First-principles data

crystal	system	functional	remark	length of the F–Sn bond formed in the reaction, in the product geometry [Å]	length of the P–O bond formed in the reaction, in the product geometry [Å]
pristine rutile SnO$_2$(110)	ligand transfer O* + PF5 → O-PF4* + F*, which hands F to a top Sn atom (originally bonded to 5 O), 1.29 nm² supercell	r2SCAN+rVV10	sensitive to the slab's thickness	1.93	1.67